Simulation summary

formula; symmetry; case; functional; remark; result
monoclinic PbZn3TeSSe2; Cm; -; DD-r2SCANH; -; calculated electronic band gap 2.1 eV
trigonal SrCdZn2Si2 (strontium cadmium zinc silicide); P-3m1; -; hybrid DFT (HSE06); -; "density of electronic states g(E) within roughly 0.2 eV on either side of the Fermi level 0.127 states/eV per atom; Voigt–Reuss–Hill shear modulus 16.61 GPa; isotropic Young's modulus in the Voigt–Reuss–Hill (VRH) scheme 45.47 GPa; C11 141.7 GPa; C12 45.78 GPa; C13 28.36 GPa"
trigonal Ca2CdTe3 (calcium cadmium telluride); P-3m1; using the Ca2MgTe3 cell parameters; DFT (r2SCAN); -; "mean nearest-neighbour (NN) spacing 3.098 Å; avg. NN distance at the Cd site (6 neighbors) 3.049 Å"
orthorhombic TlInZnSiTe4; I222; under uniaxial strain of +1% in the [100] direction; DFT (PBEsol); -; volume 29 Å³/atom
tetragonal Ti3Pd5 intermetallic; P4/mmm; biaxial ε∥ = +3%, (001) plane; hybrid DFT (HSE06); -; volume 16 Å³/atom
Ag2CaSnS4; I-42m; -; DFT (PBEsol); doubtful; εs 10
orthorhombic GeSi2; Imma; -; DFT (r2SCAN); -; "frequency of the lowest Γ-point optical mode (negative values denote imaginary frequencies) 109.1 cm-1; mean κ_lat (T = 300 K) 54.47 W/m·K; κl,avg (300 K, no isotope scattering) 61.72 W/m·K"
monoclinic Zn3SO2; Pm; -; hybrid DFT (HSE06); -; "highest phonon frequency at q = 0 for the cell used in the calculation 537.8 cm-1; ZnO–ZnS mixing energy (R3m endmembers as reference) 109.6 meV per atom"
hexagonal RuPd5 intermetallic; P-62m; under uniaxial strain of +1.5% in the [11-20] direction; r2SCAN+rVV10; -; "density of electronic states g(E) within roughly 0.2 eV on either side of the Fermi level 1.815 states/eV per atom; energy difference ΔE with respect to the unstrained lattice 1.867 meV per atom; σ (uniaxial, tension positive) 2.741 GPa"
tetragonal IrPt2 intermetallic; I4/mmm; -; DFT (r2SCAN); -; "density of electronic states g(E) within roughly 0.2 eV on either side of the Fermi level 1.687 states/eV per atom; mean Fermi speed 3.798 10⁵ m/s; isotropically averaged Drude plasma energy 7.919 eV; free-carrier plasma energy in the ab plane 7.914 eV; intraband plasma frequency ωp (E ∥ c) 7.930 eV; orientationally averaged ρλ figure of merit 3.945 10⁻¹⁶ Ω m²"
tetragonal ordered PtSe0.75S0.25; I-42m; -; PET-MAD-S 1.6 (machine-learned potential); -; volume 21 Å³/atom
monoclinic In2C3N6; C2/m; under uniaxial strain of -3% in the [100] direction; hybrid DFT (HSE06); -; calculated smallest valence-to-conduction band gap at the same k-point 3.087 eV